Computed values

When ZnTl₂SiTe₄ [I4̄2m] is calculated with r2SCAN, the electron effective mass is 0.46 electron masses.

We ran PET-OMat-S (machine-learned potential) on TiAg [Pmma] (+2.4% biaxial strain in the (010) plane, other dimensions held) and found that its lowest optical phonon at the zone centre (negative if imaginary) is 39.32 cm⁻¹.